* α-quartz SiO2(10-10) with 7.6 vicinal silanols per nm², after replacing 5.3 OH per nm² by F, reaction OH(surface) + HF(g) → F(surface) + H2O(g), 1.31 nm² cell: HSE06//r2SCAN+rVV10 (remark: not checked against measurements) mean reaction energy (from zero up to this coverage) -0.22 eV, mean reaction energy (from 2.3 per nm² up to this coverage) -0.23 eV
* Al diffusion along the coincidence-site-lattice interface between Cu(111) and Ru(0001), 13:12 lattice match, 16.1° rotation, strains of -2.7% and -2.7% in Ru: PBEsol (remark: the same calculation in r2SCAN missed its lab check; an idealized interface) energy of the substitutional Al above the most stable state of Al there 0.00 eV, energy of the pair of substitutional Al and a vacancy on Cu sites above the most stable state of Al there 0.83 eV, energy of the Al interstitial or interstitialcy above the most stable state of Al there 2.12 eV
* copper dialuminide in I4/mcm, No. 140, point defect Ca_Al: r2SCAN magnetic moment of Ca 0 μB, relaxation volume 15.1 Å³, shortest Ca-Cu distance 2.82 Å, shortest Ca-Al distance 2.95 Å
* MFM capacitor at V = 0 (film: Pca21 Hf0.5Zr0.5O2 (001), both electrodes: Mo (110)), 8 cation planes thick, ordered alloy, bcc Mo strained to fit the film, abrupt single-domain model, polarization counted from cubic fluorite, with Zn in place of all the outermost cations and 1 O removed for each outermost cation at its top interface, polarized away from the top interface: r2SCAN+rVV10 (remark: the same calculation in HSE06 missed its lab check) electron barrier (interface that the polarization points away from) 2.40 eV, electron barrier (interface that the polarization points toward) 1.38 eV, hole barrier (interface that the polarization points away from) 2.23 eV, hole barrier (interface that the polarization points toward) 3.25 eV
* gallium arsenide, V_Ga–Si_Ga pair, charge 0, Cs symmetry, local vibrational mode: the highest of 3: HSE06 at r2SCAN's lattice (remark: the ground state's spin is unsure) harmonic wavenumber (64-site cell, one k-point) 383 cm-1
* otherwise H-covered Si(001)-(2×1) with SB steps (rebonded), reaction C2H4(g) → C2H4* (addition to dangling bonds; one C atom bonds to each site) at the two atoms of the upper terrace's last dimer (bare Si and bare Si), 4.73 nm² surface cell: HSE06-D3(BJ)//r2SCAN+rVV10 with a CCSD(T) cluster correction (remark: not checked against measurements) adsorption energy before reaction (negative if bound) -0.26 eV, reaction energy (from the separated reactants to the product) -2.18 eV
* 2-atom Re nucleus on an Ag(111) substrate, unreacted on the surface: PBEsol (remark: the same calculation in r2SCAN+rVV10 missed its lab check) energy of the heaped or upright form less the flat-lying form 1.18 eV
* (0001)-oriented hexagonal La2O3 with a hydroxylated surface carrying 10.0 OH sites per nm², O atom (bonded to H and C, and to La of the surface; donating an H bond to O) of intact adsorbed MeOH, surface coverage 0.83 nm⁻²: PBEsol ΔSCF on r2SCAN+rVV10 geometries (remark: its lab check passed, but had no case like this; one of several forms of this termination; the surface is metastable, as it has a lower form; a bond of the surface opens; a little less sure, as it converged slowly) core-level O 1s binding energy (from the vacuum level of the adsorbate-free surface, calibrated to one measured line) 536.39 eV
* In-Ga-Zn oxide (amorphous, 2:1:3 metal atomic ratio), O atom (bonded to 1 Ga and 2 Zn; 2.59 Å from the defect) at interstitial H (charge -1; as a hydroxyl; nearest metals In at 2.5 Å, In at 2.5 Å, Zn at 2.9 Å, In at 2.9 Å and Zn at 3.0 Å): r2SCAN (remark: such values missed their lab check; a learned potential made the glass; metals trap two of the electrons, and in HSE06 such forms are almost never as stable as charge +1; includes a lasting rearrangement of the glass) quadrupole coupling C_Q of ¹⁷O 4.16 MHz, field-gradient asymmetry η 0.44
* amorphous In-Zn mixed oxide with a molar In-to-Zn ratio of 1:5, O atom (bonded to 2 In and 2 Zn; 3.22 Å from the defect) at an O vacancy with one H 2.6 Å away (charge +1; as H on metal; the missing O was bonded to 1 In and 3 Zn; the metals nearest to the vacant site are Zn at 2.4 Å, Zn at 2.6 Å, Zn at 2.7 Å, In at 2.9 Å and Zn at 3.1 Å): HSE06 on r2SCAN geometries (remark: such values missed their lab check; a learned potential made the glass; includes a lasting rearrangement of the glass) quadrupole coupling C_Q of ¹⁷O -3.26 MHz
* TaAl3 in I4/mmm, D022 structure, in tension along [100], other stresses relaxed: r2SCAN (remark: past the first instability in r2SCAN) distance between the Ta-Al neighbours that the load stretches most (at 13.8% tensile strain) 3.055 Å, distance between the Ta-Al neighbours that the load stretches most (at 14.6% tensile strain) 3.071 Å, distance between the Ta-Al neighbours that the load stretches most (at 15% tensile strain) 3.078 Å, distance between the Ta-Al neighbours that the load stretches most (at 15.6% tensile strain) 3.090 Å, distance between the Ta-Al neighbours that the load stretches most (at 16.2% tensile strain) 3.108 Å, distance between the Ta-Al neighbours that the load stretches most (at 17.5% tensile strain) 3.182 Å
* hydroxylated monoclinic HfO2 (-111) facet with 2.3 terminal OH and 2.3 μ-OH groups per nm², C atom (in C3NiO3; bonded to O and Ni, and to Hf of the surface) of the adsorbed product of the step Ni(CO)4 → Ni(CO)3* + CO, surface coverage 0.76 nm⁻²: r2SCAN ΔSCF on r2SCAN+rVV10 geometries (remark: not checked against measurements; the product may have lower forms; less sure, as electrons probably drifted into a level that the hole pulls down) core-level C 1s binding-energy shift (relative to C bonded to O and Ni in gaseous Ni(CO)4) -1.72 eV, final-state (screening) part of the C 1s shift (relative to C bonded to O and Ni in gaseous Ni(CO)4) -1.40 eV
* W(NtBu)2(NMe2)2 adsorbed on bare Si0.5Ge0.5(100), with buckled dimers (p(2×2)), coverage 0.41 per nm², intact: r2SCAN+rVV10 (remark: this method missed its lab check; partly dissociated, with a bond stretched by over 18%; one random arrangement of the alloy) adsorption energy (negative if bound) -3.27 eV
* theta-Al2O3 in C2/m, Sc on Al's site next to a vacancy of Al, in the lowest form on its migration path: HSE06 (remark: a rival form or path lies close; not checked against measurements) lowest principal value of the elastic dipole (positive if it expands the crystal) (charge -3, Fermi level at the valence band top) -8.8 eV, middle principal value of the elastic dipole (positive if it expands the crystal) (charge -3, Fermi level at the valence band top) 10.7 eV, highest principal value of the elastic dipole (positive if it expands the crystal) (charge -3, Fermi level at the valence band top) 19.5 eV
* short-circuited metal-insulator-metal stack (metal: W(110), insulator: wurtzite Al0.67Sc0.33N(0001)), 10-cation-plane alloy film, zigzag-chain minority-cation order, W (bcc) strained to match, abrupt contacts, single-domain state: TASK on r2SCAN+rVV10 geometries (remark: the same calculation in HSE06 missed its lab check) electron barrier (interface that the polarization points away from) 1.30 eV, electron barrier (interface that the polarization points toward) 1.86 eV, hole barrier (interface that the polarization points away from) 2.68 eV, hole barrier (interface that the polarization points toward) 2.12 eV
* In-Ga-Zn oxide (amorphous, 1:4:1 metal atomic ratio), O atom (bonded to 2 Ga and 2 Zn; 2.59 Å from the defect) at an O vacancy holding one H (charge -1; as H on metal; the missing O was bonded to 2 Ga and 1 Zn; nearest metals Ga at 1.5 Å, Ga at 1.5 Å, Zn at 2.1 Å, Zn at 3.5 Å and Zn at 3.6 Å): HSE06 on r2SCAN geometries (remark: such values missed their lab check; a learned potential made the glass; metals trap two of the electrons, and in HSE06 such forms are almost never as stable as charge +1; the sign means little, as η is near 1) quadrupole coupling C_Q of ¹⁷O 3.14 MHz
* amorphous Al2O3 on amorphous SiO2, Al atom (bonded to 1 H at 1.56 Å and 3 O at 1.72 to 1.83 Å; bonded to the added H; 0.5 Å into the amorphous SiO2 from the interface) at interstitial H (charge -1; 1.4 Å into the amorphous SiO2 from the interface) in a stack: PBEsol ΔSCF on HSE06 geometries (remark: atoms' shifts narrowly missed their lab check; one small model of the interface; the frozen core made Al's shifts 12% off in test molecules) final-state (screening) part of the Al 2p shift (relative to the same atom without the defect) -0.11 eV
* a-As2Se3, one NO molecule: transition-state theory on rev-vdW-DF2 on r2SCAN+rVV10 geometries (remark: not checked against measurements; a learned potential made the glass; the search can miss sites where the gas takes an electron or reacts; uncertain by an order of magnitude or more; a real film may be far more permeable; in some cells a lower path may be missing, or what the saddle joins is unconfirmed, or the gas is partly an ion, which semilocal DFT favours, or the gas only turns or shifts at the saddle, or the barrier is only a lower bound for its path) log10 of the permeability in mol/(m s Pa) (dilute gas, 25 °C, median over 5 cells) -22.5, log10 of the permeability in mol/(m s Pa) (dilute gas, 200 °C, median over 5 cells) -19.9, log10 of the permeability in mol/(m s Pa) (dilute gas, 400 °C, median over 5 cells) -18.6
* 4H-SiC in P63mc, Al on Si's site next to Be on Si's site, in its lowest form at each charge: DD-r2SCAN (remark: the spin is unsure; not checked against measurements) relaxation volume (charge 0) 3.4 Å³, slope of the formation energy with tensile biaxial strain in the (001) plane (charge 0) -71 meV/%, slope of the formation energy with tensile strain under uniaxial stress along [100] (charge 0, minimum over orientations) -61 meV/%, slope of the formation energy with tensile strain under uniaxial stress along [100] (charge 0, maximum over orientations) -12 meV/%
* reaction Ir(hfac)(CO)2* + O* → Ir(hfac)(CO)* + CO2* on Ir(111) precovered with 5.0 O per nm², 1.61 nm² cell, hfac: hexafluoroacetylacetonate: harmonic transition-state theory on optB88-vdW//rev-vdW-DF2 (remark: the same calculation in rev-vdW-DF2 missed its lab check on clean surfaces' barriers; the barrier may be far too high, as the path may not begin at the reactant's lowest pose; the barrier may be too low, as DFT didn't follow the whole path; DFT didn't follow the whole path; may be too fast, as any rise to the separated fragments isn't counted) log10 of the forward rate constant in s⁻¹ (200 °C, per site at unit coverages) -9.6, log10 of the forward rate constant in s⁻¹ (300 °C, per site at unit coverages) -5.7, log10 of the forward rate constant in s⁻¹ (400 °C, per site at unit coverages) -2.9
* HZO in Pc, No. 7, F_O–F_O pair, polar orthorhombic phase, Hf and Zr in alternate (001) planes, charge -1, spin 1/2, on the O site with 1 Hf and 2 Zr at a mean 2.11 Å and the O site with 1 Hf and 2 Zr at a mean 2.11 Å, about C1 symmetry, nucleus: Zr with 6 O at 2.09 to 2.55 Å and 1 F at 2.14 Å, 3.31 Å from the atom with the most spin: HSE06 (remark: hardly checked against measurements for such a metal; this charge is never the stable one; the orbital term is left out, and may be large; the isotropic part lacks core polarization) axial ⁹¹Zr hyperfine coupling b (A∥ = a + 2b) -8.01 MHz
* gaseous Ti(C5Me5)H3, name: trihydrido(pentamethylcyclopentadienyl)titanium: binary-encounter-Bethe (BEB) theory on Hartree-Fock orbitals with an ωB97M-V threshold (remark: not checked against measurements) total electron-impact ionization cross section at 70 eV 27.9 Å², total electron-impact ionization cross section at 100 eV 27.1 Å², total electron-impact ionization cross section at 200 eV 21.5 Å², total electron-impact ionization cross section at 500 eV 12.6 Å², total electron-impact ionization cross section at 1000 eV 7.65 Å²
* indium phosphide, H_i–N_P pair, charge +1, C3v symmetry, local vibrational mode: the 3rd highest of 4, 2-fold degenerate: PBEsol at r2SCAN's lattice harmonic wavenumber (64-site cell, one k-point) 405 cm-1
* rutile SnO2 in P42/mnm, Ca on Sn's site, net spin 1 μB at charge -1 and 0 μB at charge -2: HSE06 transition level above valence band (-1/-2) 1.16 eV, transition level below conduction band (-1/-2) 1.70 eV